Simulation summary

- bare cubic TaN(100), distorted versus methylated amorphous SiO2 (a model of SiOCH), with 2.8 Si-CH3 and 1.4 OH per nm², initial uptake of bis(ethylcyclopentadienyl)ruthenium with no inhibitor, precursor pressure of 10 Pa: transition-state theory on rev-vdW-DF2//r2SCAN+rVV10 (no better than guessing on published processes) (remark: this method missed its lab check on sticking probabilities; first steps on ideal surfaces, not a film's selectivity; one patch of a glass that a learned potential made; the slab may have a lower form; this approach missed its lab check on selectivity; uptake on SiOCH may be too high; uptake on TaN(100) may be too high) log₁₀ of the uptake-rate ratio of TaN(100) to SiOCH at 250 °C 11.8, log₁₀ of the uptake-rate ratio of TaN(100) to SiOCH at 350 °C 9.2